one-shot HSE06 on r2SCAN+rVV10 orbitals and geometries predicts that a free-standing rutile (P42/mnm) TiO<sub>2</sub>(110) slab with 4 cation layers ((2×1) surface cell of 38 Å², 2 HCl adsorbed per side) (remark: not checked against measurements; sensitive to the arrangement of H; one-shot gaps come out too wide in this compound; the k-mesh can miss a band edge) has an electron affinity χ (two-surface average) of 4.29 eV and a calculated electronic band gap (counting any surface states) of 3.97 eV. r2SCAN+rVV10 gives a free-standing (111) film of 5 cation layers cut from monoclinic (P21/c) Hf0.5Zr0.5O2 (Hf and Zr in alternate planes, with 1 × (O replaced by 2 F) on each face per 49 Å² cell) (remark: not checked against measurements; the k-mesh can miss a band edge) an electron affinity χ referenced to the bulk CBM on the side with the higher vacuum level of 3.71 eV and an E<sub>ea</sub> relative to the bulk conduction-band edge (face with the lower vacuum energy) of 3.69 eV. one-shot HSE06 on r2SCAN+rVV10 orbitals and geometries predicts that a slab model of the orthorhombic Pca21 ZrO<sub>2</sub> (111) surface (free-standing, 5 cation layers) (bare slab, in-plane cell relaxed, areas taken before relaxation, polar axis [001]) (remark: not checked against measurements; the k-mesh can miss a band edge) has an EA (bulk band edge, positive polar face) of 1.80 eV and an electron affinity of the P− face measured from the bulk E<sub>C</sub> of 3.36 eV. one-shot HSE06 on r2SCAN+rVV10 orbitals and geometries gives a slab model of the orthorhombic Pca21 HfO<sub>2</sub> (101) surface (free-standing, 8 cation layers) (1×2 slab, polar c axis, 1 added F⁻ at the positive face and as many F on O sites at the negative face per 73 Å² cell) (remark: not checked against measurements; the k-mesh can miss a band edge) an EA (bulk band edge, positive polar face) of 1.03 eV and an electron affinity of the P− face measured from the bulk E<sub>C</sub> of 2.51 eV.